Simulation summary

## CdSnF6 [R-3], Sb incorporated on the Sn sublattice (Sb_Sn)
r2SCAN with HSE06 band edges results
number of singly occupied orbitals in the +1 charge state: 0.00
number of singly occupied orbitals in the 0 charge state: 1
number of singly occupied orbitals in the -1 charge state: 0.00

## kawazulite (Bi2Te2Se), antisite Se on the Bi sublattice (Se_Bi)
r2SCAN+rVV10 with HSE06 band edges results
number of singly occupied orbitals in the +1 charge state: 0.00
number of singly occupied orbitals in the 0 charge state: 1
number of singly occupied orbitals in the -1 charge state: 0.00

## ZnTi(BO3)2 [P21/c], Li incorporated on the Zn sublattice (Li_Zn)
r2SCAN with HSE06 band edges results
remark: further charges may be stable
number of singly occupied orbitals in the 0 charge state: 1
number of singly occupied orbitals in the -1 charge state: 0.00

## LiNb6Cl19 [Pmma], Cl vacancy, site 2f at 0.25 0.5 0.58
r2SCAN+rVV10 with HSE06 band edges results
remark: further charges may be stable
number of singly occupied orbitals in the +1 charge state: 0.00
number of singly occupied orbitals in the 0 charge state: 1

## Ca2AuSb [Fm-3m], Se incorporated on the Sb sublattice (Se_Sb)
r2SCAN+rVV10 with HSE06 band edges results
number of singly occupied orbitals in the +1 charge state: 0.00
number of singly occupied orbitals in the 0 charge state: 1

## Li2O [Fm-3m], N on O's site
r2SCAN with HSE06 band edges results
number of singly occupied orbitals in the +1 charge state: 2
number of singly occupied orbitals in the 0 charge state: 1
number of singly occupied orbitals in the -1 charge state: 0.00

## geikielite (MgTiO3) [R-3], interstitial H atom (H_i)
r2SCAN with HSE06 band edges results
number of singly occupied orbitals in the +1 charge state: 0.00
number of singly occupied orbitals in the 0 charge state: 1
number of singly occupied orbitals in the -1 charge state: 0.00

## ZnO [P63mc], O self-interstitial (O_i)
r2SCAN with HSE06 band edges results
number of singly occupied orbitals in the +1 charge state: 1
number of singly occupied orbitals in the 0 charge state: 0.00

## bixbyite In2O3 [Ia-3], interstitial N atom (N_i)
r2SCAN with HSE06 band edges results
remark: further charges may be stable
number of singly occupied orbitals in the +3 charge state: 0.00
number of singly occupied orbitals in the +2 charge state: 1
number of singly occupied orbitals in the +1 charge state: 2
number of singly occupied orbitals in the 0 charge state: 1

## BaIn2O4 [P21/c], N on O's site, site 4e at 0.46 0.6 0.19
r2SCAN with HSE06 band edges results
number of singly occupied orbitals in the +1 charge state: 0.00
number of singly occupied orbitals in the 0 charge state: 1
number of singly occupied orbitals in the -1 charge state: 0.00

## BaMgBiF [P4/nmm], vacancy on the F sublattice (V_F)
r2SCAN+rVV10 with HSE06 band edges results
number of singly occupied orbitals in the +1 charge state: 0.00
number of singly occupied orbitals in the 0 charge state: 1

## Cu2BeSiTe4 [I-42m], P on Si's site
r2SCAN+rVV10 with HSE06 band edges results
number of singly occupied orbitals in the +1 charge state: 0.00
number of singly occupied orbitals in the 0 charge state: 1
number of singly occupied orbitals in the -1 charge state: 0.00

## Ga3Al2P3S3 [Pmm2], P vacancy, site 1c at 0.5 0 0.74
r2SCAN with HSE06 band edges results
remark: further charges may be stable
number of singly occupied orbitals in the +3 charge state: 0.00
number of singly occupied orbitals in the +1 charge state: 0.00
number of singly occupied orbitals in the 0 charge state: 1
number of singly occupied orbitals in the -1 charge state: 0.00
number of singly occupied orbitals in the -3 charge state: 0.00

## wurtzite AlSb [P63mc], antisite Sb on the Al sublattice (Sb_Al)
r2SCAN+rVV10 with HSE06 band edges results
remark: further charges may be stable
number of singly occupied orbitals in the +2 charge state: 0.00
number of singly occupied orbitals in the +1 charge state: 1
number of singly occupied orbitals in the 0 charge state: 0.00
number of singly occupied orbitals in the -2 charge state: 0.00

## GeTa2O6 [Cc], W incorporated on the Ta sublattice (W_Ta), site 4a at 0.33 0.25 0.03
r2SCAN with HSE06 band edges results
number of singly occupied orbitals in the +1 charge state: 0.00
number of singly occupied orbitals in the 0 charge state: 1
number of singly occupied orbitals in the -1 charge state: 2

## Ga3AlSb4 [P-43m], antisite Sb on the Ga sublattice (Sb_Ga)
r2SCAN+rVV10 with HSE06 band edges results
remark: further charges may be stable
number of singly occupied orbitals in the +2 charge state: 0.00
number of singly occupied orbitals in the +1 charge state: 1
number of singly occupied orbitals in the 0 charge state: 0.00

## Ag2ZnSiTe4 [I-4], vacancy on the Si sublattice (V_Si)
r2SCAN+rVV10 with HSE06 band edges results
remark: further charges may be stable
number of singly occupied orbitals in the +2 charge state: 0.00
number of singly occupied orbitals in the -1 charge state: 1
number of singly occupied orbitals in the -2 charge state: 2
number of singly occupied orbitals in the -3 charge state: 1

## Na8GeAs4 [Fd-3m], C incorporated on the As sublattice (C_As)
r2SCAN with HSE06 band edges results
remark: further charges may be stable
number of singly occupied orbitals in the +2 charge state: 1
number of singly occupied orbitals in the 0 charge state: 1

## LiTa3O8 [C2/c], Ta vacancy, site 8f at 0.24 0.09 0.75
r2SCAN with HSE06 band edges results
number of singly occupied orbitals in the +3 charge state: 2
number of singly occupied orbitals in the +2 charge state: 1
number of singly occupied orbitals in the +1 charge state: 0.00
number of singly occupied orbitals in the 0 charge state: 1
number of singly occupied orbitals in the -1 charge state: 2
number of singly occupied orbitals in the -2 charge state: 1

## melilite-type Sr2MgGe2O7, N incorporated on the O sublattice (N_O), site 2c at 0 0.5 0.82
r2SCAN with HSE06 band edges results
number of singly occupied orbitals in the +3 charge state: 0.00
number of singly occupied orbitals in the +2 charge state: 1
number of singly occupied orbitals in the +1 charge state: 0.00
number of singly occupied orbitals in the 0 charge state: 1
number of singly occupied orbitals in the -1 charge state: 0.00

## CuBS2 [I-42d], F on S's site
r2SCAN with HSE06 band edges results
number of singly occupied orbitals in the +1 charge state: 0.00
number of singly occupied orbitals in the 0 charge state: 1
number of singly occupied orbitals in the -1 charge state: 0.00

## SrAs2O6 [P-31m], vacancy on the As sublattice (V_As)
r2SCAN with HSE06 band edges results
number of singly occupied orbitals in the -4 charge state: 1
number of singly occupied orbitals in the -5 charge state: 0.00

## MgCd3Te4 [I-42m], antisite Te on the Cd sublattice (Te_Cd), site 4d at 0 0.5 0.25
r2SCAN+rVV10 with HSE06 band edges results
number of singly occupied orbitals in the +2 charge state: 0.00
number of singly occupied orbitals in the +1 charge state: 1
number of singly occupied orbitals in the 0 charge state: 0.00
number of singly occupied orbitals in the -1 charge state: 1
number of singly occupied orbitals in the -2 charge state: 0.00

## Ba2TiO4 [P21/c], vacancy on the Ti sublattice (V_Ti)
r2SCAN with HSE06 band edges results
remark: further charges may be stable
number of singly occupied orbitals in the -4 charge state: 0.00